According to PBEsol0, orthorhombic CrAlS3 (space group #36) has a calculated Eg of 2.70 eV.

According to PET-MAD-S 1.6 (machine-learned potential), rhombohedral C3Si4Ge7 (space group #160) has a formation energy from the elements of 0.45 eV per atom.